Computed values

| formula | space group | system | measured | functional | remark | calculated band-gap energy [eV] |
|---|---|---|---|---|---|---|
| MgNa₂SnTe₄ | I4̄ | - | - | LDA | - | 1.13 |
| Al₂C₂CrV₃ | P3m1 | - | - | r²SCAN | - | 0.00 |
| AgClH₂O | Pmma | (001) plane strained biaxially by +2%, remaining dimensions unchanged | - | PBEsol | - | 1.40 |
| AuBa₂CoN | P4/mmm | - | - | vdW-DF-cx | - | 0.00 |
| C₁₄H₁₈Au₂Cl₄N₂ | C2/m | - | - | DD-RSH-CAM | - | 3.94 |
| CdI₃Na | R3̄ | - | - | r²SCAN | - | 2.90 |
| Cu₂La₂O₅ | Pbam | - | - | WC | - | 0.00 |
| Cl₄I₂Rb₂Sn | I4/mmm | - | - | DD-r2SCANH | - | 3.57 |
| C₃Ge₄Si | I4̄2m | +3% isotropic strain within the (100) plane | - | HSE06 | - | 0.92 |
| Pb₇S₅Se₂ | R3̄m | - | - | r²SCAN | - | 0.68 |
| Fe8Pd3Pt2Ni3 | Amm2 | - | - | r²SCAN | - | 0.00 |
| Cs₄O₄Pt | C2/m | +1.5% isotropic strain within the (001) plane | - | r²SCAN | - | 0.00 |
| AlInSb₂ | P3m1 | - | - | GW (G₀W₀@HSE06) | - | 1.35 |
| C₇H₇ClO₄ | P1̄ | at 2 GPa | - | HSE06+D3(BJ) | doubtful: the cell isn't fully relaxed | 3.51 |
| C₂₂H₁₂O₂ | P1 | - | - | r2SCAN0 | - | 2.72 |
| Al₄Co₂CuNi | R3̄m | - | - | LAK | - | 0.00 |
| AgCl₆LaRb₂ | Fm3̄m | in the unit cell of Cs₂AgLaCl₆ | - | r²SCAN | - | 4.00 |
| fcc aluminum | - | applied [001]–[110] shear of +2.25% | unstrained Al (Fm-3m): band gap 0 eV (a metal, no gap) | AM05 | - | 0.00 |
| YbCuIn5 | P4/mmm | - | - | HSE06 | 4f levels left out | 0.00 |
| AsSe₅Zr₄ | C2/m | (001) plane strained biaxially by +2.4%, remaining dimensions unchanged | - | PBEsol | - | 0.00 |
| InLa₂O₆Sc | P2₁/c | - | - | MS-PBEl | - | 4.05 |
| F₆GeTe | R3̄ | - | - | PBE0 | - | 2.89 |
| Ga6Al2Se5S3 | P3m1 | at 4 GPa | - | CAM-B3LYP | - | 4.14 |
| BrClILu | P1̄ | in the unit cell of LaBrClI | - | PBEsol | - | 2.62 |